DFT results

According to r²SCAN, Zr3Nb2Ge3 (space group P63/mcm) has an interband ε2 (3 eV) of 14 and an interband ε2 (5 eV) of 12.
At the r2SCAN+rVV10 level, Bi2TeS2 (space group R-3m) shows a bulk over shear modulus of 1.78, a longitudinal sound speed of 2.92 km/s, a transverse sound speed of 1.66 km/s, a mean sound speed of 1.84 km/s, a Debye temperature of 179 K and a minimum lattice thermal conductivity of 0.37 W/(m K).